CaZnBiF (P-6m2), at 6 GPa; DFT (LDA); density of states within about 0.2 eV of the Fermi energy: 0.062 states/eV per atom
AuBe (Pm-3m); DFT (r2SCAN); density of states within about 0.2 eV of the Fermi energy: 0.221 states/eV per atom; average electron speed at the Fermi level: 14.07 10⁵ m/s; structural energy difference relative to the P213 form: 34.83 meV per atom
As3Cd4Cu (P-6m2); PBE+D3(BJ); density of states within about 0.2 eV of the Fermi energy: 0.316 states/eV per atom
ReS4W (Pm), uniaxial [100] strain of +3%, laterally clamped; PBE+D3(BJ); density of states within about 0.2 eV of the Fermi energy: 0.464 states/eV per atom; E_strain: 7.370 meV per atom; uniaxial stress σ (positive in tension): 4.425 GPa
Ge2Ni3RuSi2 (Pm), -3% (001) biaxial strain; DFT (PBE); density of states within about 0.2 eV of the Fermi energy: 0.266 states/eV per atom; E_strain: 20.91 meV per atom; mean biaxial stress (tension positive): -8.508 GPa
rutile-type cupric fluoride (P42/mnm); PBEsol+U; density of states within about 0.2 eV of the Fermi energy: 0.548 states/eV per atom
CSeW (C2/m), lattice parameters set to WCS values; DFT (r2SCAN); density of states within about 0.2 eV of the Fermi energy: 0.414 states/eV per atom
Ba2NbS6Ti (P-3m1), uniaxial [1-100] strain of -2.4%, laterally clamped; DFT (PBE) (remark: doubtful); density of states within about 0.2 eV of the Fermi energy: 0.111 states/eV per atom
IrO5W (Amm2), -1% uniaxial strain parallel to [010]; DFT (PBEsol); density of states within about 0.2 eV of the Fermi energy: 0.236 states/eV per atom; E_strain: 1.645 meV per atom; uniaxial stress σ (positive in tension): -4.153 GPa
4H-elemental silver, +6.75% [1-100]/[0001] shear strain; RPBE+D3; density of states within about 0.2 eV of the Fermi energy: 0.274 states/eV per atom
Pd2Ge (P63/mmc), at 15 GPa; SCAN; density of states within about 0.2 eV of the Fermi energy: 0.415 states/eV per atom
Co3Ge2Nb3Si (P-62m); DFT (PBE); density of states within about 0.2 eV of the Fermi energy: 0.693 states/eV per atom; spin polarisation near the Fermi level: 10.75 %; largest local spin magnetic moment μ_spin: 0.493 μB
B2CdSbSc6 (P4/mmm), lattice parameters set to Sc6InB2Sb values; DFT (PBEsol); density of states within about 0.2 eV of the Fermi energy: 0.774 states/eV per atom
Au4MgSn (F-43m), lattice parameters set to MgCu4Sn values; DFT (PBE); density of states within about 0.2 eV of the Fermi energy: 0.233 states/eV per atom
Li2PdPtZn4 (R-3m), -3% uniaxial strain parallel to [11-20]; r²SCAN+rVV10; density of states within about 0.2 eV of the Fermi energy: 0.284 states/eV per atom
diamond-cubic germanium (Fd-3m); DFT (LDA); density of states within about 0.2 eV of the Fermi energy: 0.016 states/eV per atom
Al4NbTi3 (P4/mmm); SCAN; density of states within about 0.2 eV of the Fermi energy: 0.608 states/eV per atom
BaCuO3Sr (Imm2), -0.75% (001) biaxial strain; DFT (LDA); density of states within about 0.2 eV of the Fermi energy: 0.119 states/eV per atom
AlAuOSe (R3m); PBE+D3(BJ); density of states within about 0.2 eV of the Fermi energy: 0.278 states/eV per atom; average electron speed at the Fermi level: 8.612 10⁵ m/s
Mo2RhNiAl4 (R-3m), at 8 GPa; revPBE; density of states within about 0.2 eV of the Fermi energy: 1.075 states/eV per atom
B32 lithium aluminide, pressure: 5 GPa; DFT (PBE); density of states within about 0.2 eV of the Fermi energy: 0.165 states/eV per atom; average electron speed at the Fermi level: 5.357 10⁵ m/s
La2NiO6Si (P4/mmm); DFT (PBEsol) (remark: not the ground state); density of states within about 0.2 eV of the Fermi energy: 0.163 states/eV per atom; spin polarisation near the Fermi level: -59.76 %; largest local spin magnetic moment μ_spin: 0.375 μB
HfN2W (P-6m2); DFT (PBE); density of states within about 0.2 eV of the Fermi energy: 0.165 states/eV per atom; average electron speed at the Fermi level: 2.613 10⁵ m/s
ordered Zr0.25Ti0.75Si (Pm); PBE+D2; density of states within about 0.2 eV of the Fermi energy: 0.300 states/eV per atom
B1 gallium(III) arsenide; PW91; density of states within about 0.2 eV of the Fermi energy: 0.584 states/eV per atom; average electron speed at the Fermi level: 9.058 10⁵ m/s
N5VW4 (I4/m), pressure: 4.5 GPa; BLYP (remark: doubtful); density of states within about 0.2 eV of the Fermi energy: 0.523 states/eV per atom; largest local spin magnetic moment μ_spin: 1.843 μB
TaNbCN (P3m1), +1.2% biaxial strain in the (0001) plane; DFT (PBEsol); density of states within about 0.2 eV of the Fermi energy: 0.426 states/eV per atom; average electron speed at the Fermi level: 4.587 10⁵ m/s; E_strain: 6.452 meV per atom; mean biaxial stress (tension positive): 7.951 GPa
AgCu3Ni2Sn2 (Pmm2), +1.5% uniaxial strain parallel to [100]; DFT (PBEsol); density of states within about 0.2 eV of the Fermi energy: 0.452 states/eV per atom; E_strain: 0.781 meV per atom; uniaxial stress σ (positive in tension): 1.006 GPa
BaNb2O6Sr (R-3m), lattice parameters set to BaSrTi2O6 values; DFT (r2SCAN); density of states within about 0.2 eV of the Fermi energy: 0.228 states/eV per atom
AgCuIn (I4mm), uniaxial [001] strain of +1%, laterally clamped; DFT (PBEsol); density of states within about 0.2 eV of the Fermi energy: 0.255 states/eV per atom; average electron speed at the Fermi level: 11.74 10⁵ m/s; E_strain: 0.654 meV per atom; uniaxial stress σ (positive in tension): 1.334 GPa
1T-rhodium ditelluride, +2.4% (0001) biaxial strain; DFT (PBEsol); density of states within about 0.2 eV of the Fermi energy: 0.548 states/eV per atom; average electron speed at the Fermi level: 6.358 10⁵ m/s; E_strain: 10.95 meV per atom; mean biaxial stress (tension positive): 2.903 GPa
chromium metal (Im-3m); DFT (r2SCAN); density of states within about 0.2 eV of the Fermi energy: 0.615 states/eV per atom; average electron speed at the Fermi level: 5.641 10⁵ m/s; G_H: 142.7 GPa; Hill-averaged Young's modulus: 367.1 GPa; c11: 570.1 GPa; c12: 145.1 GPa; vs experiment: shear modulus 120 GPa (bcc), Young's modulus 290 GPa (wire), C11 339.8 GPa (bcc, 298 K), C12 67 GPa (bcc)